DFT results

Compound, Theory, Remark, Result
the Σ3 (111)[1-10] symmetric tilt grain boundary in CsCl-type RhAl, r²SCAN, -, "shortest aluminum-aluminum distance 2.45 angstrom; min. Al-Rh interatomic distance, d_min 2.46 angstrom; shortest rhodium-rhodium distance 2.96 angstrom"
Σ5 (001) twist grain boundary in CsCl-type RuAl, r²SCAN, a lower structure may exist, "shortest aluminum-aluminum distance 2.71 angstrom; min. Al-Ru interatomic distance, d_min 2.39 angstrom; shortest ruthenium-ruthenium distance 2.33 angstrom"
the Σ13 (111) twist grain boundary in fcc Al, r²SCAN, -, shortest aluminum-aluminum distance 2.65 angstrom
Σ27 (552)[1-10] symmetric tilt grain boundary in CsCl-type NiAl, r²SCAN, -, "shortest aluminum-aluminum distance 2.51 angstrom; min. Al-Ni interatomic distance, d_min 2.30 angstrom; shortest nickel-nickel distance 2.37 angstrom"
the Σ41 (540)[001] symmetric tilt grain boundary in CsCl-type IrAl, r²SCAN, a lower structure may exist, "shortest aluminum-aluminum distance 2.51 angstrom; min. Al-Ir interatomic distance, d_min 2.44 angstrom; shortest iridium-iridium distance 2.67 angstrom"